Computed values

According to r²SCAN, Si on Ga's site next to a vacancy of P in zinc-blende GaP (F-43m) (charge 0, atom: P with 1 Si at 2.32 Å and 3 Ga at 2.36 to 2.38 Å, 2.3 Å from the defect) (remark: the vacancy's electrons may be shared out unevenly) has a Bader charge of P (ground state) of -0.97 e and a change in the Bader charge of P (from the perfect crystal) of -0.17 e.
At the r²SCAN level, P$_\text{i}$ diffusion in orthorhombic RhSi (Pnma, #62) (kick-out ground state P_Si, highest-energy saddle point along [010], nearest neighbours of P: 6 Rh, 4 Si, Si host atoms displaced from lattice positions) shows a Bader charge of P of -0.50 e and a Bader volume of P of 13.6 Å³.
According to r²SCAN, C on P's site next to a vacancy of P in zinc-blende InP (F-43m) (charge 0, atom: P with 4 In at 2.53 to 2.59 Å, 4.2 Å from the defect) has a Bader charge of P (ground state) of -0.82 e and a change in the Bader charge of P (from the perfect crystal) of 0.00 e.